| Compound | Symmetry | Case | Functional | Remark | Axial ⁹¹Zr hyperfine coupling b (A∥ = a + 2b) [MHz] |
|---|---|---|---|---|---|
| monoclinic ZrO2 | P21/c | C on O's site next to Sr on Zr's site, charge -1, spin 1/2, on the O site with 3 Zr at a mean 2.09 Å, about C1 symmetry, nucleus: Zr with 6 O at 2.04 to 2.32 Å and 1 C at 2.27 Å, 2.27 Å from the atom with the most spin | HSE06 | the isotropic part lacks core polarization | -1.23 |
| HfZrO$_{4}$ | Pc, monoclinic | $\mathrm{Al_{Zr}}$-$\mathrm{Ti_{Hf}}$ associate, polar orthorhombic phase, Hf and Zr in alternate (001) planes, charge -2, spin 1/2, about C1 symmetry, nucleus: Zr with 7 O at 2.05 to 2.23 Å, 3.4 Å from the atom with the most spin | r²SCAN on HSE06 geometries | hardly checked against measurements for such a metal; the isotropic part lacks core polarization; in a test radical the isotropic part was over 25% off the all-electron value | 0.28 |
| zircon (ZrSiO$_{4}$) | - | $\mathrm{Al_{Si}}$-$\mathrm{P_{Si}}$ associate, charge +1, spin 1/2, about Cs symmetry, nucleus: Zr with 8 O at 2.07 to 2.30 Å, 2.23 Å from the atom with the most spin | r²SCAN on HSE06 geometries | the isotropic part lacks core polarization; in a test radical the isotropic part was over 25% off the all-electron value | 0.53 |
| alpha-quartz SiO2 | P3221 | S on O's site next to Zr on Si's site, charge +3, spin 1/2, about C1 symmetry, nucleus: Zr with 6 O at 1.88 to 2.63 Å, part of the defect, 3.82 Å from the atom with the most spin | HSE06 | the isotropic part lacks core polarization | -0.27 |